First-principles data

- WMo3Te8 (space group Imm2): rVV10 lowest zone-centre optic mode frequency (negative when imaginary) 22.37 1/cm